Calculations on substitutional Rh at the Ni site 1.4 Å below the Al-terminated NiAl(100) surface with rev-vdW-DF2 yield a height of Rh above the clean surface's top atoms of -1.12 Å, a displacement of Rh from the lattice site of 0.24 Å, a distance from Rh to the nearest Al of 2.47 Å, a distance from Rh to the nearest Ni of 2.87 Å, a Bader charge of Rh of -2.55 e and a largest displacement of a host atom of 0.16 Å.